Calculated properties

## HgZn5Te6 (R3, no. 146), neutral Zn on the Te site (Zn(Te)) (site 2 of 4), cell size N_atoms = 24
DFT-HSE06 results
remark: doubtful
total magnetic moment per cell: 2 μ_B
largest local spin magnetic moment μ_spin: 0.196 μ_B